DFT results

crystal	symmetry	case	theory	remark	log10 D0 (D0 in m²/s, T = 400 °C)
Ni2Al3	P-3m1	C hopping between interstitial positions, [001] direction, where diffusivity is lowest	RPBE + harmonic transition-state theory on rescaled r2SCAN geometries and vibrations	not checked against measurements	-6.5